With DFT-PBE, we obtain for ordered Ga₀.₈Al₀.₂P in I-4m2, tetragonal an electron effective mass m* of 0.36 m_e. With DFT-PBEsol, we obtain for ScAlO3 perovskite in Pnma (+3% uniaxial strain along [001], other dimensions held) (remark: doubtful: the differences between the cells may be largely numerical noise or rounding) an electron effective mass m* of 2.67 m_e. With WC, we obtain for monoclinic HfO₂ (-4.5% biaxial strain in the (010) plane) an electron effective mass m* of 1.04 m_e. Calculations on indium gallium oxide (InGaO₃) in R3c, rhombohedral (-3% biaxial strain in the (0001) plane) with DFT-PBEsol yield an electron effective mass m* of 0.20 m_e. Calculations on ordered Sn₀.₅Ge₀.₅Se in P2₁/m, monoclinic with rev-vdW-DF2 (remark: doubtful) yield an electron effective mass m* of 0.21 m_e. With DFT-r2SCAN, we obtain for LiGaGe-type LiZnSb (at 6 GPa) an electron effective mass m* of 0.32 m_e. With SCAN, we obtain for ordered Ga₀.₂₅Al₀.₇₅P₀.₂₅As₀.₇₅ in Cm, monoclinic (-0.8% uniaxial strain along [010]) (remark: doubtful) an electron effective mass m* of 0.28 m_e. Calculations on K2TaSbO6 in P4/mmm (+3% uniaxial strain along [110], other dimensions held) with DFT-r2SCAN yield an electron effective mass m* of 0.24 m_e. Calculations on MoCrO6 in Amm2 (+1.5% biaxial strain in the (001) plane) with LAK yield an electron effective mass m* of 0.93 m_e. With DFT-PBEsol, we obtain for ZrCoBi in F-43m an electron effective mass m* of 1.62 m_e. Calculations on KYTi2O6 in P4/mmm with TPSS (remark: doubtful) yield an electron effective mass m* of 0.58 m_e. Calculations on cesium telluride (Cs₂Te₃) in Cmc2₁, orthorhombic with DFT-PBE yield an electron effective mass m* of 0.49 m_e. With r2SCAN+SOC, we obtain for MgPbSSe in R3m, rhombohedral an electron effective mass m* of 0.33 m_e. Calculations on AgAuO in Cmme (+0.8% uniaxial strain along [100]) with DFT-PBEsol yield an electron effective mass m* of 0.43 m_e. With rev-vdW-DF2, we obtain for Ba₂NiB₆O₁₂ in R-3, rhombohedral (remark: doubtful) an electron effective mass m* of 5.36 m_e. With revPBE, we obtain for potassium sodium gallium phosphide (K₂NaGaP₂) in Ibam, orthorhombic (+3% uniaxial strain along [010], other dimensions held) an electron effective mass m* of 0.18 m_e. Calculations on sodium bismuth niobium oxide (Na₂BiNbO₆) in R3, rhombohedral (on the lattice of Na2TaNbO6) with r2SCAN+rVV10 yield an electron effective mass m* of 0.50 m_e. With rSCAN, we obtain for ordered GeS₀.₂₅Se₀.₂₅Te₀.₅ in Pm, monoclinic an electron effective mass m* of 0.22 m_e. Calculations on barium hafnium zirconium oxide (Ba₃HfZr₂O₉) in Cmmm, orthorhombic (-3% biaxial strain in the (001) plane) with DFT-PBEsol yield an electron effective mass m* of 0.45 m_e. With DFT-PBEsol, we obtain for Ba₂PSbO₆ in Fm-3m, cubic an electron effective mass m* of 0.39 m_e. With DFT (LDA), we obtain for lead zinc sulfide (PbZnS₂) in Cm, monoclinic (-0.75% biaxial strain in the (010) plane) an electron effective mass m* of 0.44 m_e. With rev-vdW-DF2, we obtain for Sn₂ZrS₅Se in P3m1, trigonal (on the lattice of Sn2PtS5Se) an electron effective mass m* of 0.61 m_e. Calculations on Na₆SiWO₈ in P2, monoclinic (+1% biaxial strain in the (100) plane) with DFT-r2SCAN yield an electron effective mass m* of 3.73 m_e. With DFT-PBE, we obtain for strontium bismuth copper sulfide (SrBiCuS₃) in Cmcm, orthorhombic (remark: doubtful) an electron effective mass m* of 0.40 m_e. Calculations on ordered ZnSn₀.₅Si₀.₅O₃ in R3, rhombohedral (+3% biaxial strain in the (11-20) plane) with GLLB-SC yield an electron effective mass m* of 0.28 m_e. Calculations on beta-quartz GeO₂ with mBJ yield an electron effective mass m* of 0.47 m_e. With DFT-PBEsol, we obtain for a sheet of Ga4TeSeS2 an electron effective mass m* of 0.19 m_e. Calculations on indium aluminum arsenide (In₆AlAs₇) in Cm, monoclinic with DFT-r2SCAN yield an electron effective mass m* of 0.03 m_e. With revPBE, we obtain for MgSiO₃ in Ibam, orthorhombic an electron effective mass m* of 0.50 m_e. Calculations on aluminum zirconium niobium oxide (AlZr₂NbO₈) in I-4, tetragonal (-3% uniaxial strain along [001], other dimensions held) with DFT-PBEsol yield an electron effective mass m* of 1.26 m_e. Calculations on a sheet of Bi2S3 (+3% uniaxial strain along a shortest lattice vector) with PBE+D3 yield an electron effective mass m* of 0.15 m_e. With DFT-PBEsol, we obtain for ordered Cd₀.₂Zn₀.₈Se in R3m, rhombohedral (-1% biaxial strain in the (0001) plane) an electron effective mass m* of 0.08 m_e.